[LAK] rhombohedral Ag₂I₃ in R3̄c (remark: doubtful: it includes the strain energy of another functional's geometry): E_form = -0.39 eV per atom
[GGA-PBE] tetragonal SrAl₂TiO₆ in I4̄2m (remark: doubtful: it includes the strain energy of another functional's geometry): E_form = -2.80 eV per atom
[PBE+D3(BJ)] monoclinic GaAl₂Sb₂As in Cm (remark: doubtful: it includes the strain energy of another functional's geometry): E_form = -0.14 eV per atom
[GGA-PBE] WNbS2Te2 in P-6m2 (remark: doubtful: it includes the strain energy of another functional's geometry): E_form = -0.50 eV per atom
[GGA-PBEsol] monoclinic Ni₃Cu₃InBi in Pm: E_form = 0.05 eV per atom
[GGA-PBE] Sr2HfZrO6 in P4/mmm: E_form = -3.27 eV per atom
[AM05] rhombohedral Ti₄VCN₄ in R3m (remark: doubtful: it includes the strain energy of another functional's geometry): E_form = -1.54 eV per atom
[GGA-PBE] orthorhombic Cd₃CoS₄ in Amm2: E_form = -0.46 eV per atom
[GGA-PBE] orthorhombic ZrTi₃O₈ in C222 (remark: doubtful: it includes the strain energy of another functional's geometry): E_form = -3.10 eV per atom
[GGA-PBEsol] 4H-SiC (remark: doubtful: it includes the strain energy of another functional's geometry): E_form = -0.27 eV per atom [measured: formation enthalpy -66.6 kJ/mol (4H)]
[GGA-PBEsol] orthorhombic Mg₃Zn₂Se₅ in Immm: E_form = -0.91 eV per atom
[vdW-DF-cx] orthorhombic Sn₂ZnS₂Se in Imm2: E_form = -0.40 eV per atom
[MACE-MPA-0 (machine-learned potential)] SrSnO2 in R3m: E_form = -2.01 eV per atom
[GGA-PBEsol] Li2FeP2Te6 in P312: E_form = -0.21 eV per atom
[GGA-PBEsol] ZrMoS₄, isolated sheet: E_form = -1.07 eV per atom
[PBE+D3(BJ)] trigonal Sn₂PtS₆ in P3̄m1: E_form = -0.51 eV per atom
[MACE-MPA-0 (machine-learned potential)] monoclinic Ga₂Al₄PAs₅ in Cm: E_form = -0.46 eV per atom
[GGA-PBE] monoclinic Zr₂NbN₃ in C2/c: E_form = -1.51 eV per atom
[LDA] tetragonal ScGaN₂ in P4/mmm: E_form = -1.46 eV per atom
[SCAN] hexagonal TaAs in P6̄m2: E_form = -0.55 eV per atom
[GGA-PBE] orthorhombic ZrNbSi₂ in Pmc2₁: E_form = -0.74 eV per atom
[PET-OMat-S (machine-learned potential)] orthorhombic Ca₂Hf₂SnCl₅ in Immm: E_form = -1.45 eV per atom
[PET-OMat-S (machine-learned potential)] orthorhombic MnZnPd₂ in Pmmm: E_form = -0.41 eV per atom
[PET-OMat-S (machine-learned potential)] monoclinic ScIn₃B₂N₆ in Cm: E_form = -0.19 eV per atom